Calculated properties

Crystal & Symmetry & System & Functional & EA [eV] \\
\hline
ordered GaP$_{0.8}$As$_{0.2}$ & Cm, no. 8 & (010) surface plane, film thickness 3.9 Å & rev-vdW-DF2 & 3.7 \\